Computed values

a-InGaZnO4 (low density, 5.53 g/cc), Zn atom (bonded to 5 O; to 3 O without the defect; 2.60 Å from the defect) at interstitial H (charge +1; as a hydroxyl; nearest metals Ga at 2.3 Å, Zn at 2.6 Å, Zn at 2.9 Å, Zn at 3.6 Å and Zn at 3.6 Å) by r²SCAN (remark: such values missed their lab check; a learned potential made the glass; includes a lasting rearrangement of the glass) => C_Q(⁶⁷Zn) 30.2 MHz, ηQ 0.43